Simulation summary

Task: estimate the r2SCAN ΔSCF result for a Zn atom (neighbours O at 1.93, 1.95, 1.98 and 2.00 Å; nearest metal Ga at 2.72 Å) in amorphous InGaZnO4 of low density (5.53 g/cm³) (defect-free, quenched sample 7) (remark: not checked against measurements; a learned potential made the glass).
Answer: Zn 2p BE shift vs. mean Zn BE of the defect-free film 0.04 eV